First-principles data

Formula, Space group, Case, experimental value, Method, Remark, Result
TaHf2Cr4Mo, No. 47, on the lattice of TaNb2Cr4Mo, -, r2SCAN meta-GGA, -, density of states within about 0.2 eV of the Fermi level 1.076 states/eV per atom; shear modulus (Hill average) 41.34 GPa; Young's modulus (Hill average) 116.8 GPa; Poisson's ratio (Hill average) 0.413; longitudinal speed of sound in a polycrystal 4.795 km/s; transverse speed of sound in a polycrystal 1.847 km/s
Hf2CBi, P63/mmc, -, -, WC, -, density of states within about 0.2 eV of the Fermi level 0.446 states/eV per atom
Fe5Ir, Amm2, -, -, optB86b-vdW, -, density of states within about 0.2 eV of the Fermi level 1.262 states/eV per atom
TiIn2AlO6, No. 146, -1% biaxial strain in the (0001) plane, -, r2SCAN meta-GGA, -, "density of states within about 0.2 eV of the Fermi level 0.443 states/eV per atom; spin polarisation near the Fermi level 95.09 %; largest spin moment on one atom 0.794 μB; energy relative to the unstrained cell 3.023 meV/atom; mean in-plane stress, positive in tension -4.075 GPa"
NiAgCu2, No. 10, +2% biaxial strain in the (100) plane, -, HSE06 hybrid DFT, -, density of states within about 0.2 eV of the Fermi level 0.275 states/eV per atom; mean Fermi velocity 9.257 10⁵ m/s
SnSi8C, R3m, at 9 GPa, -, DFT (PBEsol), -, density of states within about 0.2 eV of the Fermi level 0.187 states/eV per atom
Ba2Cu2NiO2Se2, No. 139, -, -, DFT (PBEsol), -, density of states within about 0.2 eV of the Fermi level 0.533 states/eV per atom
ScNi2Ga7, No. 139, on the lattice of ScPt2Ga7, -, AM05, -, density of states within about 0.2 eV of the Fermi level 0.307 states/eV per atom
Ti2Ru7, Fmmm, +1% uniaxial strain along [001], -, DFT (PBEsol), -, "density of states within about 0.2 eV of the Fermi level 1.261 states/eV per atom; energy relative to the unstrained cell 1.048 meV/atom; uniaxial stress, positive in tension 2.226 GPa"
Hf4Co2Cu, No. 166, -1.2% uniaxial strain along [0001], -, r2SCAN meta-GGA, -, "density of states within about 0.2 eV of the Fermi level 0.896 states/eV per atom; energy relative to the unstrained cell 0.866 meV/atom; uniaxial stress, positive in tension -1.384 GPa"
DyCoAl2, No. 63, -, -, DFT (PBEsol), -, density of states within about 0.2 eV of the Fermi level 2.224 states/eV per atom; spin polarisation near the Fermi level -73.49 %; largest spin moment on one atom 4.730 μB
PbHgTe2, No. 123, -, -, DFT-LDA, -, density of states within about 0.2 eV of the Fermi level 0.574 states/eV per atom
Fe2CoGe, F-43m, +1% uniaxial strain along [001], -, r2SCAN meta-GGA, -, "density of states within about 0.2 eV of the Fermi level 0.671 states/eV per atom; mean Fermi velocity 3.647 10⁵ m/s; spin polarisation near the Fermi level -38.94 %; largest spin moment on one atom 2.816 μB; uniaxial stress, positive in tension 1.133 GPa"
ScSe3, Cmcm, "+2.4% uniaxial strain along [010], other dimensions held", -, rev-vdW-DF2, -, "density of states within about 0.2 eV of the Fermi level 0.202 states/eV per atom; energy relative to the unstrained cell 1.908 meV/atom; uniaxial stress, positive in tension 1.288 GPa"
Ru7PtNi2, No. 156, -, -, r2SCAN meta-GGA, -, density of states within about 0.2 eV of the Fermi level 1.018 states/eV per atom
V5Te4, No. 87, at 3 GPa, -, r2SCAN meta-GGA, doubtful, density of states within about 0.2 eV of the Fermi level 0.310 states/eV per atom; spin polarisation near the Fermi level 25.28 %; largest spin moment on one atom 2.336 μB
Lu3InC, No. 221, +1.6% biaxial strain in the (110) plane, -, DFT (PBEsol), -, "density of states within about 0.2 eV of the Fermi level 0.141 states/eV per atom; energy relative to the unstrained cell 6.811 meV/atom; mean in-plane stress, positive in tension 3.312 GPa"
CrCo2Ir2ZnGa2, No. 99, -, -, rVV10, -, density of states within about 0.2 eV of the Fermi level 0.517 states/eV per atom; spin polarisation near the Fermi level 48.52 %; largest spin moment on one atom 1.908 μB
Nb5Bi, No. 65, -, -, WC, -, density of states within about 0.2 eV of the Fermi level 0.868 states/eV per atom
FeNi3, No. 139, -, FeNi3 (phase not stated): ordered moment = 2.91 μB (for Fe), r2SCAN+rVV10, -, density of states within about 0.2 eV of the Fermi level 0.856 states/eV per atom; mean Fermi velocity 2.829 10⁵ m/s; spin polarisation near the Fermi level -67.54 %; largest spin moment on one atom 3.120 μB
2H-NbS2, No. 194, -, -, rMS-RPBEl, -, density of states within about 0.2 eV of the Fermi level 0.884 states/eV per atom
Hf2NbGa, Cmcm, on the lattice of Hf2NbAl, -, r2SCAN meta-GGA, -, density of states within about 0.2 eV of the Fermi level 0.805 states/eV per atom; shear modulus (Hill average) 49.36 GPa; Young's modulus (Hill average) 130.3 GPa; Poisson's ratio (Hill average) 0.319; longitudinal speed of sound in a polycrystal 4.079 km/s; transverse speed of sound in a polycrystal 2.101 km/s
Ti2Ga, No. 63, +4.5% shear strain between [001] and [100], -, r2SCAN meta-GGA, "doubtful: the average over energy may be far from the value at the Fermi level itself, and can even change the other way", density of states within about 0.2 eV of the Fermi level 0.895 states/eV per atom
RhAg3Cu4, No. 10, -, -, DFT-LDA, -, density of states within about 0.2 eV of the Fermi level 0.469 states/eV per atom
Sr2Pt4SnGeSi2, No. 115, at 4 GPa, -, optB88-vdW, -, density of states within about 0.2 eV of the Fermi level 0.416 states/eV per atom
HgMnTe2, P3m1, -, -, vdW-DF2, not the ground state, density of states within about 0.2 eV of the Fermi level 0.170 states/eV per atom; mean Fermi velocity 2.232 10⁵ m/s; spin polarisation near the Fermi level -25.88 %; largest spin moment on one atom 4.242 μB
SrIn, R-3m, started as CuPt type, -, DFT (PBEsol), -, density of states within about 0.2 eV of the Fermi level 0.869 states/eV per atom; mean Fermi velocity 5.230 10⁵ m/s; shear modulus (Hill average) 9.23 GPa; Young's modulus (Hill average) 24.68 GPa; elastic constant C11 33.25 GPa; elastic constant C12 15.87 GPa
Sc5GaTe4, I4/m, -, -, DFT-LDA, -, density of states within about 0.2 eV of the Fermi level 0.539 states/eV per atom
CoAu4Mg3, I4/mmm, -, -, PBEsol+SOC, -, "density of states within about 0.2 eV of the Fermi level 0.646 states/eV per atom; largest spin moment on one atom 1.581 μB; largest orbital moment on one atom, in size 0.139 μB"
MnPt3, No. 194, -, -, r2SCAN meta-GGA, -, density of states within about 0.2 eV of the Fermi level 0.775 states/eV per atom; spin polarisation near the Fermi level 8.89 %; shear modulus (Hill average) 73.54 GPa; Young's modulus (Hill average) 198.5 GPa; elastic constant C11 343.3 GPa; elastic constant C12 167.1 GPa
Zr2C, No. 164, -, -, OFR2, -, density of states within about 0.2 eV of the Fermi level 0.670 states/eV per atom; mean Fermi velocity 3.029 10⁵ m/s
α-Ti3Au, Pm-3m, -, -, vdW-DF-cx, -, density of states within about 0.2 eV of the Fermi level 1.599 states/eV per atom; mean Fermi velocity 1.888 10⁵ m/s